First-principles data

compound & symmetry & method & density [g/cm³] & energy above competing phases [meV/atom] & cohesive energy [eV/atom] \\
\hline
AlO(NO3) & Pbca, orthorhombic & r2SCAN+rVV10 & 2.57 & -1 & 4.85 \\